Computed values

An O atom (bonded to 3 In and 1 Zn; 3.62 Å from the defect) at an O vacancy (charge 0; the missing O was bonded to 3 In and 1 Zn; nearest metals In at 1.8 Å, In at 2.0 Å, Zn at 2.5 Å, In at 2.7 Å and In at 3.5 Å) in amorphous In-Zn oxide (In:Zn = 1:3) was studied in r²SCAN (remark: not checked against measurements; a learned potential made the glass; it may ionize in a larger cell; with the core hole its sign may differ), where its ΔEB(O 1s, initial state) with respect to the pristine-film O average equals -0.03 eV and its O 1s binding energy shift without final-state effects, relative to the same atom in the absence of the defect equals -0.12 eV.
An O atom (bonded to 3 Ga; 2.90 Å from the defect) at an O vacancy (charge 0; the missing O was bonded to 4 Ga; nearest metals Ga at 1.5 Å, Ga at 2.0 Å, Ga at 2.3 Å, Ga at 2.4 Å and Ga at 3.3 Å) in amorphous In-Ga oxide (In:Ga = 1:5) was studied in r²SCAN (remark: not checked against measurements; a learned potential made the glass; with the core hole its sign may differ), where its ΔEB(O 1s, initial state) with respect to the pristine-film O average equals -0.06 eV and its O 1s binding energy shift without final-state effects, relative to the same atom in the absence of the defect equals 0.17 eV.
An O atom (bonded to 1 In and 2 Ga; to 2 In and 2 Ga without the defect; 2.84 Å from the defect) at an O vacancy holding one H (charge +1; as H on metal; the missing O was bonded to 1 In and 2 Ga; nearest metals Ga at 1.8 Å, Ga at 2.0 Å, In at 2.6 Å, In at 3.3 Å and In at 3.3 Å) in a-InGaO (In:Ga = 2:1) was studied in r²SCAN (remark: not checked against measurements; a learned potential made the glass; without the cell's charged background, about 0.2 eV higher per unit of positive charge; with the core hole its sign may differ), where its ΔEB(O 1s, initial state) with respect to the pristine-film O average equals 0.20 eV and its O 1s binding energy shift without final-state effects, relative to the same atom in the absence of the defect equals -0.07 eV.
Within r²SCAN, an O atom (bonded to 4 In; 3.45 Å from the defect) at interstitial H (charge -1; as H on metal; nearest metals In at 1.9 Å, In at 2.0 Å, In at 2.9 Å, In at 3.3 Å and In at 3.4 Å) in a-In₂O₃ (remark: not checked against measurements; a learned potential made the glass; the structure isn't a minimum in HSE06; usually not the lowest form at this charge; without the cell's charged background, about 0.2 eV higher per unit of positive charge; with the core hole its sign may differ) is found to have a ΔEB(O 1s, initial state) with respect to the pristine-film O average of 0.14 eV and an O 1s binding energy shift without final-state effects, relative to the same atom in the absence of the defect of -0.14 eV.
An O atom (bonded to 1 In, 1 Ga and 1 Zn; to 1 In, 1 Ga and 2 Zn without the defect; 3.98 Å from the defect) at interstitial H (charge +1; as a hydroxyl; nearest metals Ga at 2.5 Å, Zn at 2.6 Å, Zn at 2.8 Å, In at 2.9 Å and In at 2.9 Å) in amorphous indium gallium zinc oxide with an atomic ratio of In:Ga:Zn = 2:3:1 was studied in r²SCAN (remark: not checked against measurements; a learned potential made the glass; without the cell's charged background, about 0.2 eV higher per unit of positive charge; with the core hole its sign may differ), where its ΔEB(O 1s, initial state) with respect to the pristine-film O average equals -0.36 eV and its O 1s binding energy shift without final-state effects, relative to the same atom in the absence of the defect equals -0.22 eV.
Within r²SCAN, an O atom (bonded to 4 Zn; 3.18 Å from the defect) at an O vacancy holding one H (charge +1; as H on metal; the missing O was bonded to 1 Ga and 2 Zn; nearest metals Ga at 1.8 Å, Zn at 2.1 Å, Zn at 2.8 Å, Zn at 3.2 Å and Zn at 3.3 Å) in amorphous indium gallium zinc oxide with an atomic ratio of In:Ga:Zn = 1:1:4 (remark: not checked against measurements; a learned potential made the glass; without the cell's charged background, about 0.2 eV higher per unit of positive charge; with the core hole its sign may differ) is found to have a ΔEB(O 1s, initial state) with respect to the pristine-film O average of 0.24 eV and an O 1s binding energy shift without final-state effects, relative to the same atom in the absence of the defect of 0.16 eV.
An O atom (bonded to 2 In and 2 Ga; 3.29 Å from the defect) at an O vacancy holding one H (charge +1; as H on metal; the missing O was bonded to 1 In, 1 Ga and 2 Zn; nearest metals Zn at 1.9 Å, Zn at 1.9 Å, In at 2.2 Å, Ga at 2.5 Å and Ga at 3.6 Å) in amorphous indium gallium zinc oxide with an atomic ratio of In:Ga:Zn = 1:4:1 was studied in r²SCAN (remark: not checked against measurements; a learned potential made the glass; without the cell's charged background, about 0.2 eV higher per unit of positive charge; with the core hole its sign may differ), where its ΔEB(O 1s, initial state) with respect to the pristine-film O average equals 0.68 eV and its O 1s binding energy shift without final-state effects, relative to the same atom in the absence of the defect equals 0.28 eV.
Within r²SCAN, an O atom (bonded to 1 In and 3 Zn; 3.19 Å from the defect) at an O vacancy holding one H (charge -1; as H on metal; the missing O was bonded to 2 In and 2 Zn; nearest metals Zn at 1.9 Å, In at 2.1 Å, In at 2.3 Å, Zn at 2.7 Å and Zn at 3.2 Å) in amorphous In-Zn oxide (In:Zn = 1:2) (remark: not checked against measurements; a learned potential made the glass; it may ionize in a larger cell; metals trap two of the electrons, and in HSE06 such forms are almost never as stable as charge +1; without the cell's charged background, about 0.2 eV higher per unit of positive charge; with the core hole its sign may differ) is found to have a ΔEB(O 1s, initial state) with respect to the pristine-film O average of 0.09 eV and an O 1s binding energy shift without final-state effects, relative to the same atom in the absence of the defect of 0.17 eV.
Within r²SCAN, an O atom (of a hydroxyl; neighbours Ga at 1.89 Å (which has 4 O), Ga at 1.94 Å (4 O); H at 0.968 Å; 0.97 Å from the defect) at interstitial H (charge +1; as a hydroxyl; nearest metals Ga at 2.5 Å, Ga at 2.6 Å, Ga at 3.1 Å, Ga at 3.4 Å and Ga at 3.5 Å) in a-GaZnO (Ga:Zn = 5:1) (remark: not checked against measurements; a learned potential made the glass; without the cell's charged background, about 0.2 eV higher per unit of positive charge; with the core hole its sign may differ) is found to have a ΔEB(O 1s, initial state) with respect to the pristine-film O average of 1.64 eV and an O 1s binding energy shift without final-state effects, relative to the same atom in the absence of the defect of 2.42 eV.
Within r²SCAN, an O atom (bonded to 2 In and 1 Zn; to 3 In and 1 Zn without the defect; 3.30 Å from the defect) at an O vacancy (charge 0; the missing O was bonded to 1 In and 3 Zn; nearest metals In at 1.5 Å, Zn at 1.9 Å, Zn at 2.2 Å, Zn at 2.9 Å and Zn at 3.3 Å) in a-InZnO (In:Zn = 1:1) (remark: not checked against measurements; a learned potential made the glass; with the core hole its sign may differ) is found to have a ΔEB(O 1s, initial state) with respect to the pristine-film O average of -0.09 eV and an O 1s binding energy shift without final-state effects, relative to the same atom in the absence of the defect of -0.54 eV.
An O atom (bonded to 1 In, 2 Ga and 1 Zn; to 1 In and 2 Ga without the defect; 3.34 Å from the defect) at an O vacancy (charge +2; the missing O was bonded to 1 In, 1 Ga and 1 Zn; nearest metals Ga at 2.1 Å, Zn at 2.1 Å, In at 2.2 Å, Ga at 3.1 Å and Ga at 3.3 Å) in amorphous indium gallium zinc oxide with an atomic ratio of In:Ga:Zn = 3:2:1 was studied in r²SCAN (remark: not checked against measurements; a learned potential made the glass; without the cell's charged background, about 0.2 eV higher per unit of positive charge; with the core hole its sign may differ), where its ΔEB(O 1s, initial state) with respect to the pristine-film O average equals 1.07 eV and its O 1s binding energy shift without final-state effects, relative to the same atom in the absence of the defect equals 0.56 eV.
Within r²SCAN, an O atom (bonded to 2 In, 1 Ga and 1 Zn; 3.24 Å from the defect) at interstitial H (charge -1; as a hydroxyl; nearest metals Zn at 2.4 Å, Ga at 2.5 Å, Ga at 2.5 Å, Ga at 2.6 Å and Zn at 3.3 Å) in amorphous In-Ga-Zn oxide (In:Ga:Zn = 2:1:3) (remark: not checked against measurements; a learned potential made the glass; metals trap two of the electrons, and in HSE06 such forms are almost never as stable as charge +1; includes a lasting rearrangement of the glass; without the cell's charged background, about 0.2 eV higher per unit of positive charge; with the core hole its sign may differ) is found to have a ΔEB(O 1s, initial state) with respect to the pristine-film O average of -0.11 eV and an O 1s binding energy shift without final-state effects, relative to the same atom in the absence of the defect of 0.39 eV.
Within r²SCAN, an O atom (neighbours In at 2.13 Å (which has 6 O), In at 2.24 Å (5 O), In at 2.25 Å (5 O), In at 2.31 Å (5 O); 2.89 Å from the defect) at an O vacancy holding two H (charge 0; as two H on metals; the missing O was bonded to 3 In; nearest metals In at 2.0 Å, In at 2.1 Å, In at 2.2 Å, In at 3.3 Å and Zn at 3.3 Å) in amorphous In-Zn oxide (In:Zn = 5:1) (remark: not checked against measurements; a learned potential made the glass; with the core hole its sign may differ) is found to have a ΔEB(O 1s, initial state) with respect to the pristine-film O average of 0.36 eV and an O 1s binding energy shift without final-state effects, relative to the same atom in the absence of the defect of 0.47 eV.
Within r²SCAN, an O atom (bonded to 2 In and 2 Zn; 3.68 Å from the defect) at interstitial H (charge +1; as a hydroxyl; nearest metals Zn at 2.3 Å, In at 2.6 Å, In at 2.6 Å, In at 2.6 Å and In at 3.0 Å) in amorphous indium gallium zinc oxide with an atomic ratio of In:Ga:Zn = 3:1:1 (remark: not checked against measurements; a learned potential made the glass; the structure isn't a minimum in HSE06; includes a lasting rearrangement of the glass; without the cell's charged background, about 0.2 eV higher per unit of positive charge; with the core hole its sign may differ) is found to have a ΔEB(O 1s, initial state) with respect to the pristine-film O average of 0.35 eV and an O 1s binding energy shift without final-state effects, relative to the same atom in the absence of the defect of 0.00 eV.
Within r²SCAN, an O atom (bonded to 3 In and 1 Ga; 2.70 Å from the defect) at an O vacancy holding one H (charge +1; as H on metal; the missing O was bonded to 3 In and 1 Ga; nearest metals In at 2.0 Å, In at 2.4 Å, Ga at 2.5 Å, In at 2.6 Å and In at 2.8 Å) in a-InGaO (In:Ga = 3:1) (remark: not checked against measurements; a learned potential made the glass; includes a lasting rearrangement of the glass; without the cell's charged background, about 0.2 eV higher per unit of positive charge; with the core hole its sign may differ) is found to have a ΔEB(O 1s, initial state) with respect to the pristine-film O average of -0.11 eV and an O 1s binding energy shift without final-state effects, relative to the same atom in the absence of the defect of -0.01 eV.
An O atom (bonded to 3 In and 1 Zn; 2.97 Å from the defect) at interstitial H (charge -1; as a hydroxyl; nearest metals In at 2.7 Å, Zn at 2.7 Å, Zn at 2.7 Å, Ga at 2.9 Å and Zn at 3.0 Å) in amorphous In-Ga-Zn oxide (In:Ga:Zn = 2:1:2) was studied in r²SCAN (remark: not checked against measurements; a learned potential made the glass; metals trap two of the electrons, and in HSE06 such forms are almost never as stable as charge +1; includes a lasting rearrangement of the glass; without the cell's charged background, about 0.2 eV higher per unit of positive charge; with the core hole its sign may differ), where its ΔEB(O 1s, initial state) with respect to the pristine-film O average equals -0.56 eV and its O 1s binding energy shift without final-state effects, relative to the same atom in the absence of the defect equals -0.02 eV.